With MACE-MPA-0 (machine-learned potential), we obtain for monoclinic silver antimony sulfide (C2/c) (uniaxially strained by +1.5% along [001], zero transverse strain) an E_strained − E_unstrained of 0.738 meV atom⁻¹ and a longitudinal stress in uniaxial tension (+) or compression (−) of 0.624 GPa.